Calculations on a nearest-neighbor C_As–Be_B pair in cubic BAs (space group F-43m) with HSE06 hybrid DFT (remark: shallow levels aren't counted) yield a lowest stable net charge of -2 e.
Calculations on Mg on Al's site next to Mg on Al's site in rhombohedral LaAlO3 (space group R-3c) with HSE06 hybrid DFT (remark: a level of Mg_Al–Mg_Al may be missing; shallow levels aren't counted) yield a lowest stable net charge of -2 e.